DFT results

We ran linear response in r²SCAN on Ti2Nb2In in P4/nmm and found that its electron-phonon coupling strength is 0.87.
We ran linear response in r²SCAN on scandium digermanide (ScGe2) in Cmcm (spin-orbit: if heavy) and found that its electron-phonon coupling strength is 0.50.